* ordered W₀.₂₅Mo₀.₇₅Se₁.₂₅Te₀.₇₅ [P3m1, trigonal]: PBE (remark: doubtful: it includes the strain energy of another functional's geometry) heat of formation -0.4 eV per atom
* ordered SrZr₀.₅Ti₀.₅O₃ [P4/mmm, tetragonal]: PBE (remark: doubtful: it includes the strain energy of another functional's geometry) heat of formation -3.2 eV per atom